Calculated properties

Calculations on TiN/Ir(110) interface with fcc Ir and a thin melt-quenched TiN layer (surface cell of 125 Å², layer of 45 atoms/nm², ensemble average over 2 samples) with DFT-r2SCAN (remark: a learned potential made the layer) yield a d_Ir-N (mean, added atom–substrate bonds) of 2.11 Å and a d_Ir-Ti (mean, added atom–substrate bonds) of 2.80 Å.
With DFT-r2SCAN, we obtain for N/Ir(100) (fcc) with one N adatom per cell (surface cell area 118 Å²) a d_Ir-N (mean, added atom–substrate bonds) of 2.09 Å.